DFT results

Q: What does r2SCAN give for MnNi3 (Pmmn, no. 59)?
A: The saturation magnetic polarisation J_s is 1.46 T and the spin polarisation P(E_F) is -58 %.
As measured, MnNi3 (Pm-3m) has a saturation magnetisation of 1.13 T (aged for maximum atomic ordering, approximate value).